DFT results

Calculations on HfTiNb8 (space group Cmmm, orthorhombic) (+3% biaxial strain in the (010) plane) with DFT (PBEsol) yield a minimum optical phonon frequency ω_min at the Γ point (imaginary modes negative) of 16.10 cm-1. Calculations on TiRuNiAl (space group F-43m) with PBEsol+SOC yield a DOS within ~0.2 eV of EF of 0.740 states/eV per atom. With r²SCAN+rVV10, we obtain for Ca2AgAlTe4 (space group I-42m) a calculated Eg (direct) of 2.184 eV. With rVV10+SOC, we obtain for SrAsH (space group P2_1/m, monoclinic) (-0.8% biaxial strain in the (010) plane) an atomic volume of 22.3 Å^3/atom. Calculations on CaAuLi (space group Imm2, orthorhombic) (at 6 GPa) with DFT-LDA yield an atomic volume of 18.5 Å^3/atom. Calculations on MoPt2Ag (space group P4/mmm, tetragonal) with EAM (force field) yield a bulk modulus K of 156 GPa. With PET-MAD-S 1.6+D3(BJ) (machine-learned potential), we obtain for La4Se3SAt4 (space group Cm, monoclinic) a minimum optical phonon frequency ω_min at the Γ point (imaginary modes negative) of 32.79 cm-1. With DFT (r2SCAN), we obtain for Cd2Zn2STeSe2 (space group Amm2, orthorhombic) an electron band mass of 0.12 m_e.